Calculated properties

According to optB88-vdW, HfSn2Te6 [R-3] (at p = 2 GPa) has a volume of 32 Å³/atom.
At the SevenNet-l3i5 (machine-learned potential) level, SrCaCl2Br2 [P-1] shows a volume of 32 Å³/atom.